## C40 CrSi2 [P6222]
r2SCAN+rVV10 results
ΔE$_f$: -0.27 eV per atom
observed: formation enthalpy = -23 kcal/mol (298 K)

## Mg4ZnO5 [I4/m]
r²SCAN results
ΔE$_f$: -2.69 eV per atom

## potassium gadolinium molybdate [P$\bar{1}$, triclinic]
r²SCAN results
ΔE$_f$: -2.62 eV per atom

## W$_{23}$RhN$_{48}$ [C222, orthorhombic]
r²SCAN results
ΔE$_f$: -0.21 eV per atom

## CsSbSe$_2$ [P2$_1$/c, monoclinic]
r²SCAN results
ΔE$_f$: -0.85 eV per atom

## Hg4Te3S [P-4m2]
r2SCAN+rVV10 results
ΔE$_f$: -0.15 eV per atom

## Al$_5$Mn$_2$Ti [I4/mmm, tetragonal]
r²SCAN results
ΔE$_f$: -0.39 eV per atom

## Ti$_{24}$Zn$_{11}$PbO$_{60}$ [Imm2, orthorhombic]
r²SCAN results
ΔE$_f$: -2.79 eV per atom